{"formula": "CdHf2", "sg": "No. 139", "case": "(001)-oriented surface, 13.7 Å thick", "xc": "r2SCAN+rVV10", "workfunction [eV]": 4.35}